DFT results

Compound	Space group	lab value	Method	Result
oldhamite (CaS)	-	density = 2.61 g/cm³, cohesive energy = 222 kcal/mol, or 4.81 eV per atom	r2SCAN	density 2.59 g/cm³; energy above competing phases -399 meV/atom; cohesive energy 4.98 eV/atom
Y2InSe	Cmcm	-	r2SCAN+rVV10	density 5.98 g/cm³; energy above competing phases -8 meV/atom; cohesive energy 4.86 eV/atom; states at Fermi level 0.43 per eV per atom